DFT results

formula & symmetry & system & theory & remark & result & experimental value \\
\hline
monoclinic zinc diarsenide & - & - & HSE12 & - & calculated Eg 1.2 eV & band gap = 0.92 eV \\
BaCdBiF & P4/nmm & (100) surface, 9.3 Å film & HISS+SOC & - & calculated Eg 0.8 eV & - \\
Sc2RuSn & P4/mmm & (110) surface plane, d_slab = 4.5 Å & SCAN+rVV10 & - & density of states N(E) averaged over approximately EF ± 0.2 eV 0.677 states/eV per atom & - \\
Zn-kapellasite (H6Cu3ZnO6Cl2) & - & V_H (q = 0), 36-atom supercell, referenced to the pure elements & DFT-HSE06 & doubtful: it includes the strain energy of another functional's geometry & E_form 3.2 eV & - \\
Th2N2S & P-3m1 & (11-20) surface, 4.0 Å film & HISS+SOC & - & CBM depth below vacuum 2.0 eV & - \\
La3ZnAl3Si2 & P-62m & (10-10) surface plane, d_slab = 6.2 Å & DFT-HSE06 & - & density of states N(E) averaged over approximately EF ± 0.2 eV 0.318 states/eV per atom & - \\
Sr2Sc2Bi2S & I4/mmm & neutral Sc vacancy, 35-atom cell & DFT-PBEsol & - & density of states N(E) averaged over approximately EF ± 0.4 eV 0.807 states/eV per atom & - \\
YAgSe2 & P2_12_12_1 & (001) surface plane, d_slab = 13.6 Å & HSE03 & - & calculated Eg 2.0 eV & - \\